Computed values

r2SCAN ΔSCF on r2SCAN+rVV10 geometries predicts that a C atom (in CH3In; bonded to 3 H and In) of reacted InMe3 (split into CH3In (on W) and 2 × CH3 (on W)) on bare W(110) (coverage 0.88 per nm²) (remark: not checked against measurements; other products may be lower) has an initial-state part of the C 1s shift (relative to C bonded to 3 H and In in gaseous InMe3, after adding the adsorbate-free surface's work function) of 1.15 eV.
r2SCAN ΔSCF on r2SCAN+rVV10 geometries gives a C atom (in C9H9O3Ru; bonded to O and Ru; one of 3 alike) of the adsorbed product of the step Ru(dmbd)(CO)3 → C9H9O3Ru* + H* (Ru(dmbd)(CO)3 dissociates at a C-H bond of one of the diene's methyls; dmbd = 2,3-dimethylbutadiene) on clean Ru(0001) surface (adsorbed at a surface density of 0.99 × 10¹⁴ per cm²) (remark: not checked against measurements; the product may have lower forms) an initial-state part of the C 1s shift (relative to C bonded to O and Ru in gaseous Ru(dmbd)(CO)3, after adding the adsorbate-free surface's work function) of 1.16 eV.
r2SCAN ΔSCF on r2SCAN+rVV10 geometries gives a C atom (bonded to 2 H and 2 C; one of 2 alike) of intact adsorbed (benzene)(1,3-cyclohexadiene)ruthenium on clean TiN(100) (adsorbed at a surface density of 0.86 × 10¹⁴ per cm²) (remark: not checked against measurements; partly dissociated, with a bond stretched by over 18%) an initial-state part of the C 1s shift (relative to C bonded to 2 H and 2 C in gaseous Ru(C6H6)(chd), after adding the adsorbate-free surface's work function) of 0.18 eV.
r2SCAN ΔSCF on r2SCAN+rVV10 geometries gives a C atom (bonded to H, 2 C and Zr; one of 5 alike) of intact adsorbed ZrCp(NMe2)3 on bare Si(100), with buckled dimers (p(2×2)) (coverage 0.85 per nm²) (remark: not checked against measurements; partly dissociated, with a bond stretched by over 18%) an initial-state part of the C 1s shift (relative to C bonded to H, 2 C and Zr in gaseous ZrCp(NMe2)3) of 1.94 eV.
r2SCAN ΔSCF predicts that C on O's site in α-Al2O3 in R-3c (charge -2, atom: C with 5 Al at 1.88 to 2.00 Å, part of the defect) (remark: such values missed their lab check) has an initial-state component of the C 1s XPS chemical shift, referenced to carbon substituting for aluminum in the +1 charge state of -12.30 eV.
r2SCAN ΔSCF on r2SCAN+rVV10 geometries gives a C atom (bonded to 3 H and Si; one of 2 alike) of intact adsorbed SiMe2(NMe2)2 on clean Co(0001) surface (adsorbed at a surface density of 1.19 × 10¹⁴ per cm²) (remark: not checked against measurements) an initial-state part of the C 1s shift (relative to C bonded to 3 H and Si in gaseous SiMe2(NMe2)2, after adding the adsorbate-free surface's work function) of 2.08 eV.
r2SCAN ΔSCF on r2SCAN+rVV10 geometries predicts that a C atom (in a molecule with no bond to the surface; bonded to O and Co; one of 6 alike) of intact adsorbed dicobalt hexacarbonyl tert-butylacetylene on amorphous SiO₂ surface at a coverage of 4.1 Si-CH₃ groups per nm² (adsorbed at a surface density of 0.69 × 10¹⁴ per cm²) (remark: not checked against measurements; one small patch, and a learned potential made the glass) has an initial-state part of the C 1s shift (relative to C bonded to O and Co in gaseous CCTBA) of -0.32 eV.
r2SCAN ΔSCF on r2SCAN+rVV10 geometries gives a C atom (in C2H5Ga; bonded to 3 H and C) of reacted GaEt3 (split into C2H5Ga (on Rh) and 2 × C2H5 (on Rh)) on clean Rh(111) surface (adsorbed at a surface density of 1.01 × 10¹⁴ per cm²) (remark: not checked against measurements; other products may be lower) an initial-state part of the C 1s shift (relative to C bonded to 3 H and C in gaseous GaEt3, after adding the adsorbate-free surface's work function) of 1.30 eV.